DFT results

Mn2CoGe (F-43m)
functional: HISS
remark: doubtful: the run may have ended in a false, metastable or unconverged electronic or spin state
mean atomic volume: 13.4 Å3/atom